Formula; Symmetry; System; Method; Remark; Formation energy [eV/atom]
tetragonal Al₂CoCuPt₂Ti₂; P4̄m2; -; MACE-MPA-0 (machine-learned potential); not the ground state; -0.74
trigonal S₄Te₂Ti₂V; P3m1; -; rev-vdW-DF2; -; -0.95
tetragonal BeTe₂Zn; I4̄2d; -; r²SCAN; -; -0.51
trigonal N₂NbTa; P3̄m1; -; r²SCAN; -; -1.13
orthorhombic CoMg₄; Ibam; -; PET-OMat-S (machine-learned potential); -; 0.06
trigonal SeSiZn; P3m1; -; r²SCAN; -; 0.11
cubic Ba₂CoSe₆Zn; Fm3̄m; -; r²SCAN; -; -0.92
Pd3Ag2Pb; Cmmm; -; revTPSS; doubtful: it includes the strain energy of another functional's geometry; -0.16
tetragonal GeOs₂PY; I4mm; -; RPA@r2SCAN; -; -0.63
rhombohedral C₂Ge₂Si₃; R3m; -; r²SCAN; -; 0.39
SrInAs; P-6m2; -; TM; -; -0.59
Sc2MnPt9; I4/mmm; -; GGA-PBEsol; not the ground state; -0.79
tetragonal AgPd₂Zn; P4/mmm; relaxed from Cmmm; HSE; -; -0.43
trigonal AuCoCuSn₃; P3̄m1; -; r²SCAN; -; -0.02
tetragonal Co₂Cu₃Pt₂; I4mm; -; r²SCAN; -; -0.03
tetragonal AgCdCuSiTe₄; I4̄; -; HSE; -; -0.29
Ca2RuAg3O6; C2/m; -; optPBE-vdW; doubtful: it includes the strain energy of another functional's geometry; -1.57
trigonal S₂Se₄TaZr₂; P3m1; -; rev-vdW-DF2; -; -1.14
orthorhombic CdPbSn₂Te₄; Cmmm; -; PET-OMat-S (machine-learned potential); -; -0.32
tetragonal Au₂CdGeTe₄; I4̄2m; -; SCAN; doubtful: it includes the strain energy of another functional's geometry; -0.16
HfZrW2Si2; Amm2; -; MACE-MPA-0 (machine-learned potential); -; -0.17
tetragonal AgCoLa₂Mg; P4/mmm; -; mBEEF; -; -0.19
monoclinic ScTe₄Tl₂Y; P2/m; -; HSE; -; -1.17
HfZrIr2Co2In2; P-4m2; -; r²SCAN; -; -0.56
NbMo3S2Se6; P3m1; -; MACE-MPA-0 (machine-learned potential); doubtful: it includes the strain energy of another functional's geometry; -0.73
rhombohedral AuO₂Sc; R3̄m; -; GGA-PBEsol; -; -2.27
trigonal In₃Ni₄SbSn₂; P3m1; -; PET-OMat-S (machine-learned potential); -; -0.14
ScPt2Ga7; I4/mmm; -; r²SCAN; -; -0.61
hexagonal AlRu₃U₂; P6₃/mmc; -; HSE; doubtful: it includes the strain energy of another functional's geometry; -0.49
In2SnGeO7; Cm; -; r²SCAN; -; -1.80
orthorhombic CoCuNi₄Ru₂; C222; -; MACE-MPA-0 (machine-learned potential); -; 0.14
rhombohedral HgP₂; R3m; -; optPBE-vdW; -; 0.01